DFT (r2SCAN) run on Pb₄GeSn₃ (#3), uniaxial [001] strain of -1% finished: mean atomic volume = 36.7 Å³ per atom
PET-MAD-S 1.6 (machine-learned potential) run on AuCoAs₂ (#164), biaxial ε_∥ = +1.5%, (101̄0) plane finished: mean atomic volume = 16.9 Å³ per atom
DFT (LDA) run on PbPd₃S₄ (#47) finished: mean atomic volume = 20.4 Å³ per atom
DFT-PBE run on Al2GaP2As (P3m1), +3% biaxial strain in the (10-10) plane finished: mean atomic volume = 22.7 Å³ per atom